{"compound": "Y4AsSe3", "space_group": "No. 221", "system": "Gd_Y (next to 2 As and 4 Se), site fraction 1/16", "method": "MACE-MPA-0 (machine-learned potential)", "substitution energy [eV]": -0.1}
{"compound": "TlGaF6", "space_group": "No. 148", "system": "Si_Ga, site fraction 1/4", "method": "DFT-LDA", "remark": "doubtful: it includes the strain energy of another functional's geometry", "substitution energy [eV]": -2.7}
{"compound": "chalcopyrite CuInS2", "space_group": "No. 122", "system": "Ta_Cu, site fraction 1/8", "method": "HSE06 hybrid DFT", "remark": "doubtful: it includes the strain energy of another functional's geometry", "substitution energy [eV]": 3.4}
{"compound": "In2PAs", "space_group": "Pmn21", "system": "Zn substituting for In (next to 4 As), 1 in 16", "method": "HSE06 hybrid DFT", "remark": "doubtful: it includes the strain energy of another functional's geometry", "substitution energy [eV]": 0.9}
{"compound": "Y5Ir2Ga", "space_group": "No. 69", "system": "Hg_Ga, site fraction 1/4", "method": "DFT (PBEsol)", "substitution energy [eV]": -0.2}
{"compound": "InGaZnO4", "space_group": "No. 160", "system": "Na_In, site fraction 1/7", "method": "HSE06 hybrid DFT", "remark": "doubtful: it includes the strain energy of another functional's geometry", "substitution energy [eV]": 5.6}
{"compound": "Sr3SiO", "space_group": "Pnma", "system": "Ge substituting for Si, 1 in 8", "method": "DFT (PBEsol)", "substitution energy [eV]": -0.5}
{"compound": "Heusler MnCo2Si", "space_group": "No. 225", "system": "Sb_Si, site fraction 1/8", "method": "PET-OMat-S (machine-learned potential)", "substitution energy [eV]": 1.9}
{"compound": "ScAl5N6", "space_group": "No. 156", "system": "In_Al (site 1 of 5), site fraction 1/20", "method": "r2SCAN+D3(BJ)", "remark": "doubtful: it includes the strain energy of another functional's geometry", "substitution energy [eV]": 3.4}
{"compound": "Ta2CN", "space_group": "P-6m2", "system": "P substituting for C, 1 in 8", "method": "DFT (PBEsol)", "substitution energy [eV]": 0.3}
{"compound": "Ga3AlN4", "space_group": "Fmm2", "system": "In substituting for Al, 1 in 4", "method": "HSE06 hybrid DFT", "substitution energy [eV]": 3.6}
{"compound": "Ga2AlPAs2", "space_group": "No. 5", "system": "Pb_Al, site fraction 1/6", "method": "PET-MAD-S 1.6 (machine-learned potential)", "substitution energy [eV]": 2.0}
{"compound": "In3Al5P6As2", "space_group": "No. 6", "system": "Hg_In (site 2 of 3), site fraction 1/6", "method": "SevenNet-l3i5+D3(BJ) (machine-learned potential)", "substitution energy [eV]": 0.9}
{"compound": "BaIrNiSi2", "space_group": "No. 119", "system": "Co_Ni, site fraction 1/5", "method": "PET-OMat-S (machine-learned potential)", "substitution energy [eV]": -0.1}
{"compound": "NbIrCo2", "space_group": "P4/mmm", "system": "Mn substituting for Co, 1 in 16", "method": "DFT (PBEsol)", "substitution energy [eV]": 0.3}
{"compound": "PtCuAl6", "space_group": "No. 47", "system": "Cd_Al (site 1 of 3), site fraction 1/24", "method": "DFT (PBEsol)", "remark": "doubtful", "substitution energy [eV]": 0.7}
{"compound": "YRh4Si2", "space_group": "No. 136", "system": "Al_Si, site fraction 1/8", "method": "DFT (PBEsol)", "substitution energy [eV]": 0.8}
{"compound": "Ga4SnSb2Se", "space_group": "I-42m", "system": "Te substituting for Sb, 1 in 8", "method": "HSE06 hybrid DFT", "remark": "doubtful: it includes the strain energy of another functional's geometry", "substitution energy [eV]": 0.4}
{"compound": "ZnTe", "system": "Ta_Zn, site fraction 1/16", "method": "rMS-RPBEl", "remark": "doubtful: it includes the strain energy of another functional's geometry", "substitution energy [eV]": 3.6}
{"compound": "TiAgCuAl9", "space_group": "P4mm", "system": "Ga substituting for Al (next to 8 Al, 2 Cu and 2 Ti), 1 in 36", "method": "TM", "remark": "doubtful: it includes the strain energy of another functional's geometry", "substitution energy [eV]": 0.0}
{"compound": "ilmenite-type ZnSiO3", "system": "Ta_Zn, site fraction 1/8", "method": "r2SCAN+D3(BJ)-ATM", "substitution energy [eV]": 2.6}
{"compound": "Cd5S2Se2Te", "space_group": "Cm", "system": "Sb substituting for Te, 1 in 4", "method": "optB88-vdW", "remark": "doubtful: it includes the strain energy of another functional's geometry", "substitution energy [eV]": 1.5}
{"compound": "UGa3", "space_group": "Pm-3m", "system": "Cd substituting for Ga, 1 in 24", "method": "PET-OMat-S (machine-learned potential)", "substitution energy [eV]": 1.0}
{"compound": "RhSn2 intermetallic", "space_group": "I4/mcm", "system": "Re atom occupying a Sn lattice site, 1 in 16", "method": "PET-MAD-S 1.6 (machine-learned potential)", "substitution energy [eV]": 2.7}